| Formula | Symmetry | System | Theory | Result |
|---|---|---|---|---|
| Rb₂PbCdCl₆ | P4/mmm | under 4.5 GPa pressure | PBE | cell volume per atom 29.8 Å3/atom |
| SnSi₅C₆ | Pm | ε_biax = +1.5% in the (001) plane | PBEsol | effective mass of electrons 0.30 m₀ |
| Ga₃SbN₄ | Cm | - | PBEsol | formation energy -0.09 eV/atom |
| Li₃Ag | Fm3̄m | ε_biax = +2.4% in the (001) plane | BLYP | D(E) averaged from about 0.2 eV below to about 0.2 eV above E_F 0.371 states/eV per atom; Fermi-surface average of v_F 7.687 10⁵ m/s; E_strained − E_unstrained 1.012 meV atom⁻¹; average in-plane stress (σ_xx + σ_yy)/2 (tensile > 0) 0.391 GPa |